{"formula": "ScTeI", "sg": "Pmmn, orthorhombic", "case": "nanosheet, 2 layers", "xc": "HSE06+D3", "calculated band gap [eV]": 1.54}
{"formula": "(100)-oriented Co3B surface", "sg": "Pnma, orthorhombic", "case": "12.7 Å film", "xc": "GGA-PBEsol", "surface energy [J/m²]": 3.24}
{"formula": "ordered In0.5Al0.5As0.25Sb0.75", "sg": "Cm, monoclinic", "xc": "r2SCAN0", "calculated widest gap near the Fermi level [eV]": 0.923, "calculated gap between filled and empty levels [eV]": 0.923}
{"formula": "ordered Ta0.25Nb0.75Sn2", "sg": "P422, tetragonal", "xc": "GGA-PBEsol", "volume [Å³ per atom]": 21.9}
{"formula": "(100)-oriented Lu2Au2Sn surface", "sg": "P42/mnm, tetragonal", "case": "11.6 Å film", "xc": "HISS", "density of states within about 0.2 eV of the Fermi level [states/eV per atom]": 0.483}
{"formula": "(100)-oriented ZrNbN surface", "sg": "P4/nmm, tetragonal", "case": "8.2 Å film", "xc": "TM", "remark": "doubtful: it includes the strain energy of another functional's geometry", "surface energy [J/m²]": 2.66}
{"formula": "ordered NbMnNiAl0.25Ga0.75", "sg": "P-43m, cubic", "xc": "r2SCAN-L", "remark": "doubtful: it includes the strain energy of another functional's geometry", "formation energy [eV per atom]": -0.20}
{"formula": "Fe", "sg": "Fm-3m, cubic", "case": "vanadium substitutional, 1 in 27", "xc": "GGA-PBEsol", "remark": "doubtful", "density of states within about 0.4 eV of the Fermi level [states/eV per atom]": 1.480, "spin polarisation near the Fermi level [%]": -1.27, "largest spin moment on one atom [μB]": 1.369}
{"formula": "Ga6NP3As2", "sg": "Pm", "case": "neutral Ga-on-As antisite (site 1 of 2), 24-atom cell, from the pure elements", "xc": "PET-OMAD-S (machine-learned potential)", "formation energy [eV]": 1.84}
{"formula": "ordered GeSe0.25Te0.5S0.25", "sg": "Cm, monoclinic", "xc": "evGW@r2SCAN", "remark": "doubtful", "calculated band gap [eV]": 0.22}
{"formula": "Ba2Pd3Ga4Sn", "sg": "C222, orthorhombic", "case": "substitutional Al impurity at the Ga site (AlGa) (site 1 of 3), 1 in 12", "xc": "GGA-PBEsol", "substitution energy [eV]": -0.05}
{"formula": "LuY2Fe9", "sg": "R-3m, rhombohedral", "xc": "r²SCAN", "formation energy [eV per atom]": -0.01}